VWNi8 [Pmmm], 1 + 1 superlattice by r2SCAN -> mean W–neighbor distance (12 nearest neighbors) 2.551 Å
orthorhombic MoWIrPt₅ [Amm2], superlattice period 1 + 1 by r2SCAN -> mean W–neighbor distance (12 nearest neighbors) 2.768 Å